First-principles data

[DFT-PBEsol] LuCuNI(11-20) slab [P3m1, no. 156], film thickness 5.6 Å: ionization potential = 3.84 eV
[r2SCAN+rVV10] copper iron tin sulfide [Fmm2, no. 42], Ag_Cu, 1 in every 8 substituted: cell spin magnetic moment = 0.000 Bohr magnetons, highest spin moment of any atom = 3.202 Bohr magnetons
[DFT (LDA)] Hf2Ta3 [C2/m, no. 12]: lattice parameter along the a axis = 13.82 Å, b lattice parameter = 4.624 Å, unit cell dimension c = 2.902 Å, density ρ = 16.16 g/cm3, average nearest-neighbour interatomic distance = 2.810 Å, ∠(a, c) of the conventional cell = 94.14 deg
[DFT-PBE] ordered Sn0.125Si0.375Ge0.5 [P3m1, no. 156]: lattice parameter along the a axis = 4.058 Å, unit cell dimension c = 13.38 Å
[PBE+D3(BJ)] NbSn3S8 [P-3m1, no. 164], 2D sheet, 2L (remark: doubtful: the cells may differ in a second way, such as a distortion that only some of them made, so their differences needn't come from the stated change): near-Fermi-level density of states (DOS, window half-width ≈ 0.2 eV) = 0.333 states/eV per atom
[DFT-PBE] anti-K2NiF4-type Ca4P2O(100) slab, film thickness 11.3 Å: ionization potential = 2.93 eV
[DFT (LDA)] IrPtGe2(100) slab [Pmn21, no. 31], film thickness 5.5 Å: average nearest-neighbour interatomic distance = 2.433 Å, height difference between the highest and lowest nuclei in the film = 3.650 Å, shortest interatomic contact = 2.410 Å
[DFT-PBE] ordered HgSe0.4Te0.6(11-20) slab [R3m, no. 160], film thickness 4.6 Å: average nearest-neighbour interatomic distance = 2.697 Å, height difference between the highest and lowest nuclei in the film = 2.983 Å, shortest interatomic contact = 2.621 Å
[DFT (LDA)] TaMoN2 [P63/mmc, no. 194], Vac_Ta (q = 0), 32-site supercell, all Δμ = 0 relative to the elemental phases (remark: doubtful: it includes the strain energy of another functional's geometry): defect formation energy = 4.52 eV
[PBE+D3(BJ)] magnesium germanium nitride(11-20) slab [P3m1, no. 156], film thickness 8.0 Å: CBM depth below vacuum = 4.16 eV
[WC] zinc, thin film exposing the (0001) face, ca. 7 Å thick, outermost zinc exchanged for aluminum: near-Fermi-level density of states (DOS, window half-width ≈ 0.2 eV) = 0.475 states/eV per atom
[DFT-r2SCAN] GeSi2O6 [C2, no. 5], Bi_Si, 1 in every 8 substituted: lattice parameter along the a axis = 9.090 Å, b lattice parameter = 5.049 Å, unit cell dimension c = 5.435 Å, doped-site bond distance d_avg, averaged over the 4 nearest neighbours = 2.101 Å, per-atom volume change ΔV/V0 = 6.859 %
[DFT-PBE] W3Mo2 [C2/m], (100) surface, 19.5 Å film: specific surface energy = 3.43 J m⁻²
[PBE+D3(BJ)] PTaC2 [P3m1, no. 156], 2D sheet, 2L (remark: doubtful): work function = 5.81 eV
[PBE+D3(BJ)] BiSbSe3 [R3m, no. 160], 2D sheet, number of layers: 1 (remark: doubtful): CBM depth below vacuum = 4.88 eV
[DFT-r2SCAN] TaNbTe8 [P422]: bulk modulus K = 39 GPa